According to r²SCAN+SOC, tetragonal MgIn4Ga4 (I4/mmm) has a density of states within about 0.4 eV of the Fermi energy of 0.380 states/eV per atom.

At the rMS-RPBEl level, trigonal Y3Pt2Au3 (P31m) shows a density of states within about 0.4 eV of the Fermi energy of 0.541 states/eV per atom.

According to PBEsol+DMFT, orthorhombic Ir3CoSi2 (Pmc2_1) has a highest long-lived on-site d-electron moment in the paramagnetic (PM) phase of 0.386 μB, a largest unscreened (instantaneous) d-shell local moment of 1.442 μB and a quasiparticle mass enhancement 1/Z of 1.376.

At the PBEsol level, Co2In3 (P-3m1) shows a ΔEf of 0.03 eV/atom.

At the r²SCAN+rVV10 level, orthorhombic TaWS4 (Pmma) shows a ΔEf of -1.12 eV/atom.

According to HSE06, a neutral S vacancy (next to 1 Re and 2 W) in W3ReS4Se4 (Pmm2) (24-atom cell) has a total spin moment ms of the cell of 0.000 μB and a largest local spin magnetic moment μ_spin of 0.000 μB.

At the optB88-vdW level, tetragonal Nb3Pd2 (101) (I4/mmm) (5.5 Å thin film) shows a density of states within about 0.2 eV of the Fermi energy of 1.105 states/eV per atom.

At the r²SCAN level, hexagonal CaZnGe (11-20) (P6_3/mmc) (6.4 Å thin film) shows a specific surface energy of 1.21 J/m^2.

At the HSE06 level, Fe substituting for Mn in Na2MnTeO6 (R3) (1 in 4) (remark: doubtful: the run may have ended in a false, metastable or unconverged electronic or spin state) shows a calculated width of the largest electronic gap close to EF of 3.141 eV, a calculated HOMO-LUMO gap of 3.141 eV, a total spin moment ms of the cell of 11 μB and a largest local spin magnetic moment μ_spin of 2.773 μB.

According to HSE06, a free-standing 2D crystal of WSSe has a calculated width of the largest electronic gap close to EF of 2.103 eV and a calculated HOMO-LUMO gap of 2.103 eV.

According to r²SCAN+D3(BJ), substitutional Cl on the Se site (ClSe) (site 4 of 8) in triclinic Hf2ZrTiSe8 (P1) (1 out of 16) has a substitutional energy of -0.56 eV.

According to SG4, a neutral missing N atom (VN) (site 2 of 3) in hexagonal Hf2MoN3 (P-6m2) (pure-element reservoirs, 48-atom supercell) (remark: doubtful: it includes the strain energy of another functional's geometry) has a formation enthalpy of 1.17 eV.

At the PBEsol level, tetragonal TiNbMoZn (110) (P4mm) (9.2 Å thin film) shows a density of states within about 0.2 eV of the Fermi energy of 0.925 states/eV per atom.

According to r²SCAN+D3(BJ), monoclinic Cu2HfSSe2 (001) (C2/m) (13.3 Å thin film) has an ionization potential (IP) of 4.57 eV.

At the r²SCAN level, tetragonal BaIr4Ge6 (001) (I-42m) (4.5 Å thin film) shows an average nearest-neighbor distance ⟨dNN⟩ of 2.546 Å, a film thickness (nucleus to nucleus) of 3.780 Å and a minimum interatomic distance of 2.482 Å.

At the DD-PBE0 level, rhombohedral Cd3Sn3WO12 (R3) shows a calculated width of the largest electronic gap close to EF of 3.363 eV and a calculated HOMO-LUMO gap of 3.363 eV.